Simulation summary

the gas-phase reaction TeH(OEt) → Te + EtOH; transition-state theory on ωB97M(2)//PBE0-D3(BJ) (remark: not checked against measurements; the products need a change of spin); decadic logarithm of k∞ in s⁻¹ at a temperature of 200 °C -4.7; decadic logarithm of k∞ in s⁻¹ at a temperature of 300 °C -1.6; decadic logarithm of k∞ in s⁻¹ at a temperature of 400 °C 0.6